Zn7S4Se3 (space group R3m)
functional: r2SCAN meta-GGA
a-axis length: 3.894 Å
unit-cell edge length c: 66.78 Å
density: 4.675 g cm⁻³
average distance from each atom to its closest neighbor: 2.362 Å
smallest first-neighbour distance of sulfur: 2.328 Å
distance from S to its farthest first-shell neighbor: 2.364 Å